DFT results

cubic LaSrKTeO6 [No. 216] by GGA-PBE (remark: doubtful) => harmonic average of the effective mass of holes over crystal directions 1.702 m_0
wurtzite CdTe [No. 186], (0001) plane strained biaxially by +1% by GGA-PBE => harmonic average of the effective mass of holes over crystal directions 0.144 m_0, strain energy 1.152 meV/atom, direction-averaged in-plane stress σip (positive for tension) 0.648 GPa [experiment: unstrained CdTe (zincblende, F-43m): hole mass = 0.63 m_e (300 K)]
LaAlO3 [I4/mcm], +3% shear strain between [110] and [001] by PW91 (remark: doubtful) => harmonic average of the effective mass of holes over crystal directions 1.039 m_0
monoclinic HfLi2O3 [No. 15] by GGA-PBE (remark: doubtful) => harmonic average of the effective mass of holes over crystal directions 1.232 m_0
monoclinic Al3GaAs4 [No. 6], +2.25% [001]/[100] shear strain by GGA-PBE => harmonic average of the effective mass of holes over crystal directions 0.207 m_0, strain energy 1.189 meV/atom, shear stress τ 0.717 GPa
CdZnSSe [P3m1] by GGA-PBEsol => harmonic average of the effective mass of holes over crystal directions 0.291 m_0
tetragonal SnSi4C5 [No. 119], +1.5% biaxial strain parallel to (100), zero out-of-plane strain by GFN1-xTB (tight binding) => harmonic average of the effective mass of holes over crystal directions 0.797 m_0, strain energy 7.623 meV/atom, direction-averaged in-plane stress σip (positive for tension) 6.791 GPa
orthorhombic NbLuO4 [No. 65] by PW91 => harmonic average of the effective mass of holes over crystal directions 3.442 m_0
ZrS2 [P21/c], +0.8% biaxial strain in the (010) plane by GGA-PBEsol => harmonic average of the effective mass of holes over crystal directions 0.448 m_0, strain energy 0.477 meV/atom, direction-averaged in-plane stress σip (positive for tension) 0.714 GPa
Sn3Ge5Se7Te [Pm], +3.6% shear strain between [100] and [010] by rev-vdW-DF2 => harmonic average of the effective mass of holes over crystal directions 0.358 m_0, strain energy 3.964 meV/atom, shear stress τ 1.379 GPa
3C-SiC [No. 216], +1.2% uniaxial deformation along [001] by WC => harmonic average of the effective mass of holes over crystal directions 0.513 m_0, strain energy 1.345 meV/atom, σ (uniaxial, tension positive) 3.908 GPa [experiment: unstrained SiC (3C, F-43m): hole mass = 0.45 m_e]
hexagonal NbGaC2 [No. 186] by GGA-PBEsol (remark: doubtful: the gap is so narrow that the bands may be inverted) => harmonic average of the effective mass of holes over crystal directions 0.701 m_0
orthorhombic NbLaPb2O6 [No. 25] by rev-vdW-DF2 (remark: doubtful) => harmonic average of the effective mass of holes over crystal directions 1.073 m_0
trigonal Li3CsS2 [No. 164], (0001) plane strained biaxially by +1% by r²SCAN => harmonic average of the effective mass of holes over crystal directions 2.658 m_0
WSeS [P-6m2], -2.25% uniaxial strain along [11-20] by GGA-PBE => harmonic average of the effective mass of holes over crystal directions 0.845 m_0
trigonal Sr2SbCl [No. 156] by LDA (remark: doubtful) => harmonic average of the effective mass of holes over crystal directions 0.921 m_0
W4Se5Te3 [Cm], +1.6% biaxial strain in the (100) plane by rev-vdW-DF2 => harmonic average of the effective mass of holes over crystal directions 0.830 m_0
ZnSc2TiO6 [R3] by LDA => harmonic average of the effective mass of holes over crystal directions 1.570 m_0
ferroelectric orthorhombic HfO2, (001) plane strained biaxially by +3% by SCAN => harmonic average of the effective mass of holes over crystal directions 2.187 m_0, strain energy 24.62 meV/atom, direction-averaged in-plane stress σip (positive for tension) 10.86 GPa
trigonal Ge3Si3N8 [No. 159], (0001) plane strained biaxially by +2% by GLLB-SC => harmonic average of the effective mass of holes over crystal directions 1.556 m_0
trigonal Al3PAs2 [No. 156], +1.5% [11-20]/[0001] shear strain by GLLB-SC => harmonic average of the effective mass of holes over crystal directions 0.315 m_0
ReVSe4, 2D form by GLLB-SC (remark: doubtful) => harmonic average of the effective mass of holes over crystal directions 1.459 m_0
monoclinic In2Ge2O7, -2.4% uniaxial deformation along [001] by GGA-PBEsol => harmonic average of the effective mass of holes over crystal directions 1.103 m_0, strain energy 3.095 meV/atom, σ (uniaxial, tension positive) -3.103 GPa
Bi2Te3, 2D form by r²SCAN+D3(BJ) (remark: doubtful) => harmonic average of the effective mass of holes over crystal directions 0.556 m_0
rhombohedral ZnPbSeTe [No. 160] by LDA => harmonic average of the effective mass of holes over crystal directions 0.549 m_0
tetragonal Sn3ZnO4 [No. 107], -2% uniaxial deformation along [001] by PBE+U+D3(BJ)-ATM => harmonic average of the effective mass of holes over crystal directions 1.227 m_0, strain energy 0.712 meV/atom, σ (uniaxial, tension positive) -0.694 GPa
rhombohedral SnNa2TeO6 [No. 148] by r²SCAN => harmonic average of the effective mass of holes over crystal directions 3.313 m_0
w-AlN by GGA-PBE => harmonic average of the effective mass of holes over crystal directions 0.666 m_0
triclinic CaGe2O5, +3% [010] uniaxial strain, lateral dimensions fixed by GGA-PBE => harmonic average of the effective mass of holes over crystal directions 2.954 m_0, strain energy 7.332 meV/atom, σ (uniaxial, tension positive) 6.457 GPa
trigonal ZrSn3Se8 [No. 164] by PBE+D3(BJ) (remark: doubtful: the gap is so narrow that the bands may be inverted) => harmonic average of the effective mass of holes over crystal directions 0.460 m_0
tetragonal TaScO4 [No. 119] by GGA-PBE => harmonic average of the effective mass of holes over crystal directions 1.880 m_0, G_VRH 55.47 GPa, modulus of elasticity (Hill average) 149.9 GPa, second-order elastic constant C11 369.1 GPa, second-order elastic constant C12 97.13 GPa
monoclinic Zn2MgO3 [No. 8] by GGA-PBEsol => harmonic average of the effective mass of holes over crystal directions 0.707 m_0